Task: estimate the r2SCAN+rVV10 result for the reaction Si-H + CH3OH → Si-OCH3 + H2 of one molecule with one Si-H bond in hydrogenated amorphous silicon, with 10% H (modelled as H12Si108) (at one 1.5 Å bond picked for a low transition state, with the attacked Si bonded to H at 1.50, Si at 2.32, Si at 2.36 and Si at 2.37 Å, and the leaving H to 1 Si) (remark: a learned potential made the glass).
Answer: calculated gap of the cell at Γ (before the molecule comes) 1.17 eV, calculated gap of the cell at Γ (with the molecule beside it, before it reacts) 1.11 eV, calculated gap of the cell at Γ (at the transition state) 1.15 eV and calculated gap of the cell at Γ (in the product) 1.15 eV

Task: estimate the PBE0-D3(BJ) on r2SCAN+rVV10 geometries result for the reaction Si-O + HF → Si-F + H-O of one molecule with one Si-O bond in Na2Si2O5 in non-crystalline form (attack at the Si of one SiO4 unit, 1.64 Å bond taken as typical, leaving O shared by 2 Si with a bridging angle of 130°) (remark: a learned potential made the glass).
Answer: calculated gap of the cell at Γ (before the molecule comes) 5.85 eV, calculated gap of the cell at Γ (with the molecule beside it, before it reacts) 5.89 eV and calculated gap of the cell at Γ (in the product) 5.92 eV

Q: What does PBE0-D3(BJ) on r2SCAN+rVV10 geometries give for the reaction Hf-N + H2 → Hf-H + H-N of one molecule with one Hf-N bond in amorphous Hf2Si2O5N2 (at one 2.41 Å bond picked as typical, with the attacked Hf bonded to 5 O and 3 N, and the leaving N to 2 Si and 2 Hf at angles of 90°, 97° and 129° to the bond) (remark: a learned potential made the glass; the attacked bond doesn't fully break; the search may have missed a lower form; the product is barely a minimum)?
A: The calculated gap of the cell at Γ (in the product) is 5.04 eV.

Q: What does PBE0-D3(BJ) on r2SCAN+rVV10 geometries give for the reaction P-O + HBr → P-Br + H-O of one molecule with one P-O bond in Si32P4O74 model of phosphosilicate glass with one phosphorus atom per eight silicon atoms (one 1.58 Å P–O bond picked for a low transition state and a low product, attacked P bonded to 4 O, leaving O bonded to 1 P and 1 Si at 143° to the bond) (remark: the glass is a bond-switching model)?
A: The calculated gap of the cell at Γ (before the molecule comes) is 7.79 eV, the calculated gap of the cell at Γ (with the molecule beside it, before it reacts) is 5.94 eV and the calculated gap of the cell at Γ (in the product) is 7.27 eV.